{"compound": "Ga2S3", "space_group": "Cm", "system": "+1.6% uniaxial strain along [001], other dimensions held", "method": "GLLB-SC", "remark": "doubtful", "hole mass (harmonic mean over directions) [m_e]": 1.198}
{"compound": "Hg2Be3Se3Te2", "space_group": "Cm", "system": "+2% [010] uniaxial strain, lateral dimensions fixed", "method": "DFT (r2SCAN)", "hole mass (harmonic mean over directions) [m_e]": 0.419, "energy relative to the unstrained cell [meV/atom]": 2.675, "uniaxial stress, positive in tension [GPa]": 1.811}
{"compound": "Ba2SOCl2", "space_group": "C2", "system": "with the lattice vectors of Ca2SOCl2", "method": "rev-vdW-DF2", "remark": "doubtful", "hole mass (harmonic mean over directions) [m_e]": 1.648}
{"compound": "AgC6F5", "space_group": "Cmcm", "method": "rev-vdW-DF2", "hole mass (harmonic mean over directions) [m_e]": 0.972}
{"compound": "Li6PO5I", "space_group": "F-43m", "method": "MS0", "remark": "doubtful", "hole mass (harmonic mean over directions) [m_e]": 3.362}
{"compound": "CsRb3P2F10", "space_group": "Pmm2", "method": "DFT-PBEsol", "remark": "doubtful", "hole mass (harmonic mean over directions) [m_e]": 5.839}
{"compound": "SnPbMg2Se2Te2", "space_group": "P3m1", "method": "SCAN", "hole mass (harmonic mean over directions) [m_e]": 0.507, "median energy of the optical transitions [eV]": 3.927}
{"compound": "CsIBr", "space_group": "C2/m", "system": "C2/m-ordered, unlike-pair fraction 100%", "method": "DFT (LDA)", "remark": "doubtful", "hole mass (harmonic mean over directions) [m_e]": 4.232}